r²SCAN+rVV10 gives Na2TlCeSe4 (space group No. 10) an average Bader charge of Na of 0.85 e, an average Bader charge of Tl of 0.78 e, an average Bader charge of Ce of 1.85 e and an average Bader charge of Se of -1.09 e.
r²SCAN+rVV10 shifted to the HSE06 gap gives YAg3Cl6 (space group No. 148) a lowest photon energy with direct absorption coefficient α_dir ≥ 1 μm⁻¹ of 4.95 eV, a theoretical energy difference ΔE (absorption onset minus band gap) of 0.49 eV, a lowest photon energy with direct absorption coefficient α_dir ≥ 10 μm⁻¹ of 5.22 eV, a direct absorption coefficient at 589 nm of 0.00 per μm and an ideal solar cell efficiency η (thickness L = 0.5 μm, direct absorption) of 0.0 %.
r²SCAN+rVV10 gives NbOICl2 (space group No. 5) a m_e* of 6.90 m₀.
r2SCAN meta-GGA gives Li2AgNbS4 (space group No. 31) an Ag 4d orbital occupancy per atom of 9.8, a mean energy of the filled silver 4d states measured from the valence band edge of -2.61 eV, a Nb 4d orbital occupancy per atom of 3.8, a S 3p orbital occupancy per atom of 4.8 and a mean energy of the filled sulfur 3p states measured from the valence band edge of -2.08 eV.
r2SCAN meta-GGA gives Y3Ga3Ge2 (space group Cmcm) a bare intraband plasma frequency ħω_p of 3.00 eV, a minimum Drude plasma frequency over polarization directions of 2.92 eV, a lowest-energy plasmon of 14.63 eV, a solar absorptivity of the opaque material of 46 %, a visible transmittance T_vis at a film thickness of 10 nm of 23 % and a width of the hyperbolic region of 0.00 eV.
r2SCAN meta-GGA predicts that ZrPdGa (space group No. 187) has a ρλ product along the least favorable axis of 24.8 ×10⁻¹⁶ Ω m².
r²SCAN+SOC predicts that sillenite Bi12GeO20 has an energy separation of the spin-split valence bands of 2 meV and a conduction-band spin splitting of 180 meV.
HSE06 hybrid DFT gives Na2Cr2TiS6 (space group No. 12) a theoretical minimum direct band gap of 1.86 eV.
r2SCAN meta-GGA predicts that TbBi2O4I (space group P4/mmm) (remark: 4f levels left out) has a ∂E_g/∂p of 103 meV/GPa, a theoretical ∂E_g/∂(ln V) of -6.82 eV, a theoretical logarithmic volume derivative of the minimum direct bandgap of -7.55 eV and a bulk modulus (K) of 66.0 GPa.
r²SCAN+rVV10 predicts that EuIn2As2 (space group P63/mmc) has an average Bader charge of Eu of 1.35 e, an average Bader charge of In of 0.57 e and an average Bader charge of As of -1.24 e.
r2SCAN meta-GGA gives YPd5As (space group No. 123) an orbital-resolved DOS at E_F for Y 4d (eV⁻¹ per Y atom) of 0.16, an orbital-resolved DOS at E_F for Pd 4d (eV⁻¹ per Pd atom) of 0.18, an orbital-resolved DOS at E_F for As 4s (eV⁻¹ per As atom) of 0.053 and an orbital-resolved DOS at E_F for As 4p (eV⁻¹ per As atom) of 0.46.
r²SCAN+rVV10 predicts that Ca5YSe6 (space group No. 12) has a real part of the relative permittivity at 633 nm of 3.7 and an ε_2 at 633 nm of 0.30.
r2SCAN meta-GGA gives La2YAu (space group P4mm) a shortest Y–Au bond length of 3.04 Å, a shortest La–Au bond length of 3.33 Å and a shortest La–Y bond length of 3.61 Å.
r2SCAN meta-GGA predicts that Ca2Rh2CuSi3 (space group Amm2) has a K_0 of 113 GPa.
r²SCAN+U predicts that TlU2O6 (space group Imma) has an enthalpy of formation of -2.90 eV per atom.
r²SCAN+U predicts that MgMnO3 (space group No. 62) has a m_e* along b of 0.62 m₀, an electron effective mass along c of 1.3 m₀ and an electron effective mass m_e* along the a direction of 1.7 m₀.